Calculated properties

Within ωB97M-V/SMD//B3LYP-D4, the first intermediate in the aqueous cleavage of the Ge-N bond of GeF3-NHGe(OH)3 (a cluster model of the oxidised surface of a nitride of Ge) by HF (3 further explicit waters, etchant at 1 mol/L, associative path; at this point: adduct) is found to have a Ge-N Wiberg bond order (bond to the leaving group) of 0.83, an intrinsic atomic orbital charge on the central Ge of 1.85 e, an intrinsic atomic orbital charge on the leaving N of -1.09 e and a Ge-O Wiberg bond order (new bond) of 0.44.
Within ωB97M-V/SMD//B3LYP-D4, the fourth transition state in the aqueous cleavage of the Ge-N bond of GeF3-NHGe(OH)3 (a cluster model of the oxidised surface of a nitride of Ge) by H3PO4 (3 further explicit waters, etchant at 1 mol/L, associative path; at this point: H transfer) is found to have a Ge-N Wiberg bond order (bond to the leaving group) of 0.47, an intrinsic atomic orbital charge on the central Ge of 1.81 e and an intrinsic atomic orbital charge on the leaving N of -0.88 e.